With LDA, we obtain for Ge<sub>3</sub>Si<sub>3</sub>Sn<sub>2</sub> [Cm] a V/N of 23.3 Å³ per atom.